According to DFT-r2SCAN, Lu4Sb2BiAs (R-3m) (2 + 2 superlattice) has an electronic DOS in a window of about ±0.4 eV centered on the Fermi energy of 0.126 states/eV per atom.